DFT results

Compound	Symmetry	Case	Theory	Computed minimum direct band gap [eV]
trigonal Ga<sub>7</sub>InSe<sub>8</sub>	P3m1	-3% biaxial strain in the (0001) plane	optB88-vdW	1.196